Ge-doped polar orthorhombic Hf0.5Zr0.5O2 (Pca2₁) with Ge on 6.25% of cation sites, (111) film, in-plane biaxial strain -2%, a single quasi-random Hf15Zr15Ge2O64 configuration, best (lowest) unconstrained path found for reversing P in 32 f.u.
functional: DFT-PBEsol
remark: not checked against measurements; the path passes a structure below both polar states
energy barrier to polarisation reversal, ΔEb: 1.2 meV per formula unit

a-Si:H with 10 at.% H (H12Si108 model), one Ne atom, lowest-energy site in one cell, centered 2.9 Å from the nearest atom of the pristine glass, shortest contact Ne–Si 2.96 Å
functional: PBE0-D3(BJ) on r2SCAN+rVV10 geometries
remark: not checked against measurements; a learned potential made the glass
incorporation energy relative to the isolated gas species (negative if bound): 0.17 eV

non-crystalline InGaZnO4 formed by cooling at 3 kelvin per picosecond, O atom (bonded to 2 In and 1 Ga; 2.60 Å from the defect) at an O vacancy (charge +2; the missing O was bonded to 1 In and 2 Ga; nearest metals Ga at 2.2 Å, In at 2.5 Å, Ga at 2.7 Å, Ga at 3.2 Å and In at 3.7 Å)
functional: HSE06 on r2SCAN geometries
remark: such values missed their lab check; a learned potential made the glass; includes a lasting rearrangement of the glass
¹⁷O C_Q: 4.48 MHz

neutral Xe atom interacting with a neutral Hf atom in vacuum, lowest-energy state found, separate α and β spatial orbitals
functional: scalar-relativistic r2SCAN
2M_S at R = 2.8 Å: 2
2M_S at R = 3 Å: 2
2M_S at R = 3.25 Å: 2
2M_S at R = 3.5 Å: 2

BN [F-43m], O on N's site, net spin 1 μB at charge 0 and 0 μB at charge -1
functional: DFT-r2SCAN
remark: one charge is never the lowest (negative U)
ΔQ (0/-1): 2.01 amu^½ Å
maximum displacement of any atom between the q = 0 and q = -1 geometries: 0.52 Å

GaN with dual cation substitution by Zn (8.33%) and Si (8.33%) in the layered-hexagonal (h-BN-type) phase, layers held planar, σ = 0, single SQS configuration, Ga40Zn4Si4N48
functional: HSE06 on r2SCAN+rVV10 geometries
remark: this method missed its lab check
theoretical electronic band gap (counting any defect levels): 2.74 eV

interstitial O in amorphous In-Ga-Zn oxide (In:Ga:Zn = 2:1:2), at a site where it rests at charge 0 as a peroxide ion, with O bonded to Zn at 2.00 Å, In at 2.14 Å, and O bonded to Zn at 1.93 Å, In at 2.27 Å, Fermi level at the conduction band minimum, against ½O2
functional: HISS
remark: a learned potential made the glass; not checked against measurements, and a related check on crystals missed; one site in one model
defect formation energy E^f[X^q] for q = 0: 0.47 eV
defect formation energy E^f[X^q] for q = -2: -1.13 eV

gaseous InH3(NH3), name: amminetrihydridoindium
functional: B2GP-PLYP-D3(BJ)//ωB97X-D3(BJ)
remark: not checked against measurements
IP_vert: 9.54 eV
IE_ad (cation made up of loosely associated fragments): 7.88 eV
adiabatic EA with the anion optimized to a complex of weakly interacting fragments: -0.05 eV
anion vertical detachment energy (anion consists of loosely bound fragments): 1.36 eV

bare (0001) face of ruthenium, reaction Ru(EtCp)2 → C14H17Ru* + H* (by C-H scission; Ru(EtCp)2 = bis(ethylcyclopentadienyl)ruthenium) at a full inhibitor layer of pyridine (bound by pyridine → pyridine*; 2.5 per nm²), A = 1.57 nm², P = 10 Pa
functional: transition-state theory on optB88-vdW//r2SCAN+rVV10
remark: not checked against measurements; assumes that the H is carried off; other bonds change too; the inhibitors move aside, over an unknown barrier; with estimated vibrations
lg(r_net / s⁻¹) per site, competing pathways excluded, T = 150 °C: -2.4
lg(r_net / s⁻¹) per site, competing pathways excluded, T = 250 °C: -2.3
lg(r_net / s⁻¹) per site, competing pathways excluded, T = 350 °C: -2.1

SiO2 (amorphous, 4.1 surface OH per nm²), surface O atom (bonded to Si, and to Al of the adsorbate; 0.3 Å below the adsorbate-free surface's top heavy atom) beside the adsorbed product of the step O-H* + AlCl3 → O-AlCl2* + HCl, adsorbate coverage of 0.69 per nm²
functional: r2SCAN ΔSCF on r2SCAN+rVV10 geometries
remark: its lab check passed, but had no case like this; one small patch, and a learned potential made the glass; the surface is metastable, as it has a lower form; the product may have lower forms
O 1s BE (vs. E_vac of the adsorbate-free surface, one-point calibration to experiment): 537.12 eV
O 1s core-level shift with respect to the substrate line: -1.08 eV
ΔBE_initial(O 1s) vs. substrate peak: -1.14 eV
O 1s core-level shift from the substrate line (final-state part only): 0.06 eV

H-passivated Si(100)-(2×1), each dimer atom bonded to one H, reaction Si-H* + Hf(NEtMe)4 → Si-Hf(NEtMe)3* + HNEtMe (ligand exchange on a hydrogen-ended surface), cell cross-section 1.18 nm² parallel to the surface
functional: transition-state theory on ωB97M-V//r2SCAN+rVV10
remark: not checked against measurements; a lower path may exist; crowded by its periodic images; the products lie above the transition state
log10 k (s⁻¹) for barrier crossing from the adsorbed state, 100 °C: 1.4
log10 k (s⁻¹) for barrier crossing from the adsorbed state, 200 °C: 3.8
log10 k (s⁻¹) for barrier crossing from the adsorbed state, 300 °C: 5.4
log10 k (s⁻¹) for barrier crossing from the adsorbed state, 400 °C: 6.5

aqueous-phase [Mn(NH3)3(H2O)3]3+, octahedral environment, total spin 2
functional: B3LYP-D4/C-PCM with no outer waters
length of the O–H bond to the most positive H atom: 0.974 Å
vibrational ZPE: 501.6 kJ/mol
CN of Mn: 6

2H polytype of MoS2 (P63/mmc) with vanadium replacing 12.5% of the molybdenum (2.3×10²¹ dopant atoms per cm³), layered bulk, neutral dopants in a periodic supercell, undoped r2SCAN+rVV10 lattice parameters, without SOC
functional: HSE06 on r2SCAN+rVV10 geometries
remark: not checked against measurements
doping-induced shift of the lowest VBM-derived level: -0.808 eV
spectral weight carried by the lowest component of the split valence band maximum: 10 %
doping-induced shift of the second-lowest VBM-derived level: 0.365 eV
SW of the 2nd-lowest VBM sublevel: 90 %

AlN with dual cation substitution by Mg (4.17%) and Zr (4.17%) in the layered-hexagonal (h-BN-type) phase, layers held planar, σ = 0, single SQS configuration, Al44Mg2Zr2N48
functional: r2SCAN+rVV10
remark: not checked against measurements
energy difference from the wurtzite phase, E − E_wurtzite: 182.7 meV per formula unit

TlTe [I4/mcm], r2SCAN structure
functional: r2SCAN+SOC
remark: without dispersion, so weakly bound layers or chains may lie too far apart
average carrier speed at the Fermi level: 4.88 ×10⁵ m/s

(Sc_Al, V_N) defect pair at the 180° domain wall parallel to (21-30) in hexagonal wurtzite AlN, IDB* wall with one kink per 2.5 unit cells, moving by kink propagation, q = +1, defect sites (0.333, 0.667, 0) and (-0.333, 0.333, 0) in the non-polar parent cell, wall area per defect 82 Å²
functional: PBEsol on r2SCAN+rVV10 geometries
remark: not checked against measurements; uncorrected for its images' field, which can attract the wall
largest overall uphill energy for the domain wall to get past the defect, easier of the two directions: 1.290 eV
overall DW propagation barrier across the defect site (harder direction): 1.304 eV

a-InGaZnO (In:Ga:Zn = 5:1:3), O atom (bonded to 2 In and 1 Ga; 2.67 Å from the defect) at an O vacancy holding two H (charge +2; as one H on metal and a hydroxyl; the missing O was bonded to 3 In and 1 Ga; nearest metals Ga at 1.8 Å, In at 2.3 Å, In at 2.3 Å, In at 2.3 Å and In at 3.5 Å)
functional: HSE06 on r2SCAN geometries
remark: such values missed their lab check; a learned potential made the glass
¹⁷O C_Q: 5.13 MHz

the reaction CCC* → C2* + C* on Al/Co-terminated CoAl(110)
functional: harmonic transition-state theory on optB88-vdW//rev-vdW-DF2
remark: the same calculation in rev-vdW-DF2 missed its lab check on barriers; the program warned about an electronic state
200 °C forward rate constant, log10(k/s⁻¹): 0.0
300 °C forward rate constant, log10(k/s⁻¹): 2.2
400 °C forward rate constant, log10(k/s⁻¹): 3.8
log10(k_rev/s⁻¹) at 300 °C, per site at unit coverages: 2.7

cubic La2O3, Bi substituting for La, at the 8a Wyckoff position with 6 O nearest neighbours, average distance 2.45 Å
functional: G0W0 from r2SCAN + r2SCAN relaxation energies
remark: spin-orbit coupling matters here, and is left out; r2SCAN misplaces the host's 4f levels; the host's gap may be too narrow; not converged with the cell's size; not checked against measurements
ε(2+/0) − Ev: 1.68 eV
ε(0/2−) − Ev: 4.16 eV

W(110), with half a layer of O in threefold hollows (2×1), recoil ejection of O from the surface, individual trajectory of oxygen recoiling perpendicularly outward from the very top of the slab, initial kinetic energy 7.778 eV, 3 O–W bonds to the surface, 0 K, 1.13 nm² cell
functional: r2SCAN molecular dynamics
mag. moment on the O (atomic spheres, 5.77 fs): 0.00 Bohr magnetons
mag. moment on the O (atomic spheres, 12.93 fs): 0.00 Bohr magnetons
mag. moment on the O (atomic spheres, 23.18 fs): 1.08 Bohr magnetons
mag. moment on the O (atomic spheres, 34.59 fs): 1.26 Bohr magnetons
mag. moment on the O (atomic spheres, 51.92 fs): 1.39 Bohr magnetons

pristine Mo(110) compared with an amorphous Si3N4 surface carrying 4.3 NH2 and 4.3 NH groups per nm², initial uptake of MoCl5 after the inhibitor pyridine (100 Pa; a full layer wherever it stays), partial pressure of the precursor: 10 Pa
functional: transition-state theory on optB88-vdW//r2SCAN+rVV10 (no better than guessing on published processes)
remark: r2SCAN+rVV10 missed its lab check on sticking probabilities; first steps on ideal surfaces, not a film's selectivity; one patch of a glass that a learned potential made; the limits are for a further step that takes 1 s or no time; the slab has a lower form; this approach missed its lab check on selectivity; uptake on Mo(110) may be too high; uptake on Si3N4 may be too high
lower limit of log10 of the uptake-rate ratio Mo(110)/Si3N4 at 400 °C: -6.6
lower limit of log10 of the uptake-rate ratio Mo(110)/Si3N4 at 550 °C: -8.3
upper end of the range of log10(rate on Mo(110) / rate on Si3N4) for uptake at 400 °C: 0.0
upper end of the range of log10(rate on Mo(110) / rate on Si3N4) for uptake at 550 °C: 0.4

iridium (111) substrate carrying an adsorbed layer of atomic zinc, 1.03 nm² of surface per periodic cell
functional: optB88-vdW//rev-vdW-DF2
remark: not checked against measurements
average adsorption energy per adsorbate at a coverage of 1.0 nm⁻² (negative if bound): -1.68 eV
average adsorption energy per adsorbate at a coverage of 15.5 nm⁻² (negative if bound): -1.83 eV
average adsorption energy per adsorbate at a coverage of 18.4 nm⁻² (negative if bound): -1.54 eV

Nb-Al compound NbAl3 [I4/mmm], bound O–vacancy pair, with the vacancy on the Nb site,, O adjacent to 4 Al, relative to the defect-free crystal and gas-phase O2, pure Nb as reservoir for the removed Nb
functional: RPBE on rescaled r2SCAN geometries
remark: not checked against measurements
solution energy without ZPE correction: -0.56 eV
solution energy including r2SCAN zero-point energy: -0.55 eV

Mo-doped SnO2 (P42/mnm, 6.25% of Sn sites substituted, 1.7×10²¹ cm⁻³), periodic dopants in charge state q = 0, undoped lattice parameters from r2SCAN, w/o SOC
functional: HSE06 on r2SCAN geometries
remark: not checked against measurements
theoretical mean energy of the lowest majority-spin Mo d level in the gap (above the valence band edge): 1.29 eV
theoretical bottom of the lowest majority-spin Mo d level in the gap (above the valence band edge): 1.28 eV
theoretical top of the lowest majority-spin Mo d level in the gap (above the valence band edge): 1.30 eV
filling of the lowest majority-spin Mo d level in the gap: 100 %
share on Mo of the lowest majority-spin Mo d level in the gap: 75 %